- MnRh2Se6 [C2/m]: PET-OMat-S (machine-learned potential) bulk modulus 77 GPa
- Al3Co2Nb [P4/mmm]: DFT (PBEsol) (remark: without LO-TO splitting) highest zone-center phonon frequency 395 cm⁻¹